Calculated properties

When a neutral Au vacancy (site 2 of 3) in Au5Cu3 in Cmmm (32-atom cell, Au-rich) is calculated with PET-OMAD-S (machine-learned potential), the E_f is 1.0 eV.
We ran r2SCAN+rVV10 on Cu substituting for Rh in YbRh2Si2 in I4/mmm (1 in 10) (remark: doubtful) and found that its D(E) averaged from about 0.4 eV below to about 0.4 eV above EF is 2.176 states/eV per atom.
We ran DFT (LDA) on the (001) surface of V11Mo in Immm (12.6 Å film) and found that its vacuum work function is 5.1 eV.
We ran DFT-PBEsol on Ga substituting for Al in Ba2WAlO6 in Fm-3m (1 in 4) and found that its D(E) averaged from about 0.4 eV below to about 0.4 eV above EF is 0.447 states/eV per atom.